{"compound": "decomposition of surface-bound C2H6 to surface-bound C2H5 and hydrogen adatom on Ru(0001)", "method": "rev-vdW-DF2", "d_TS(C-H), breaking bond [Å]": 1.58, "magnitude of the TS imaginary frequency with the slab atoms held fixed [cm-1]": 918, "net Bader charge of the adsorbate at the transition state [e]": -0.14, "ZPE correction to the forward barrier [eV]": -0.15}